At the r2SCAN+U+rVV10 level, TlMnO(OH)₃ (P-1) shows a net magnetic moment μ of 0.00 μ_B/atom.
According to r²SCAN, Mn₂Ni₂GeSb (P-4m2) has a net magnetic moment μ of 1.24 μ_B/atom.
According to r²SCAN, Sr₂NiRhO₆ (P2₁/c) has a net magnetic moment μ of 0.00 μ_B/atom.
According to r²SCAN, Mg₄ReN₅ (I4) has a net magnetic moment μ of 0.00 μ_B/atom.
At the r2SCAN0 level, KCaBe₃F₉ (P-6c2) shows a net magnetic moment μ of 0.00 μ_B/atom.
According to PBE, RbNaTeO₃ (P6₃) has a net magnetic moment μ of 0.00 μ_B/atom.
According to PBE, BaAu₂ (Pnma) has a net magnetic moment μ of 0.00 μ_B/atom.
According to r²SCAN, K4Na2TeO6 (P21/c) has a net magnetic moment μ of 0.00 μ_B/atom.
At the r²SCAN level, LiLa₂Sb₄ (P-4m2) shows a net magnetic moment μ of 0.00 μ_B/atom.
According to r2SCAN+rVV10, MnF₄ (Fdd2) has a net magnetic moment μ of 0.60 μ_B/atom.
According to r2SCAN+rVV10, CdMnI4 (C2/m) has a net magnetic moment μ of 0.00 μ_B/atom.
According to r²SCAN, Rb₂Hg₂InPb (C2/m) has a net magnetic moment μ of 0.00 μ_B/atom.
According to r²SCAN, Ba₃RhPt₂As₃ (P-62m) has a net magnetic moment μ of 0.00 μ_B/atom.
At the PBE level, Ta₄WB₄ (Immm) shows a net magnetic moment μ of 0.00 μ_B/atom.
According to r²SCAN, Gd₃Au₄Bi₄ (P-43m) has a net magnetic moment μ of 0.00 μ_B/atom.
According to r2SCAN+rVV10, Tl₃OI (R-3) has a net magnetic moment μ of 0.00 μ_B/atom.
According to r²SCAN, LiNiAlGe (I4/mmm) has a net magnetic moment μ of 0.00 μ_B/atom.
At the r²SCAN level, CaOs₂O₆ (P-31m) shows a net magnetic moment μ of 0.67 μ_B/atom.
According to PBE, 3C-Ag has a net magnetic moment μ of 0.00 μ_B/atom.
At the r2SCANh level, Ac₂Mg₃P₄ (P3m1) shows a net magnetic moment μ of 0.00 μ_B/atom.
At the r2SCAN+rVV10 level, YSc₆NI₁₂ (R-3) shows a net magnetic moment μ of 0.00 μ_B/atom.
At the r2SCAN+U level, CoB₂O₄ (Pc) shows a net magnetic moment μ of 0.00 μ_B/atom.
At the r²SCAN level, CsCrTe₂ (P6₃/mmc) shows a net magnetic moment μ of 0.00 μ_B/atom.
According to r²SCAN, Lu₄BiO₄Br (Cmmm) has a net magnetic moment μ of 0.00 μ_B/atom.